Computed values

crystal; symmetry; method; basal-plane ρλ [10⁻¹⁶ Ω m²]; ρ × λ parallel to the c axis [10⁻¹⁶ Ω m²]
MgLa2; I4/mmm; WC; 10.22; 16.61
Au2NiIn; I4/mmm; PBEsol; 8.358; 7.233
tetragonal IrPt3; I4/mmm; r2SCAN+rVV10; 4.548; 5.997
VTiCN; R3m; PBEsol; 8.037; 13.54
rhombohedral LaPtNiGa; R3m; r2SCAN; 9.841; 16.40
tetragonal Hf2AuCu; P4/mmm; r2SCAN; 10.88; 10.27
Ti2VNi; P4/mmm; r2SCAN; 5.907; 12.04
tetragonal IrRh; P4/mmm; PBEsol; 3.576; 3.798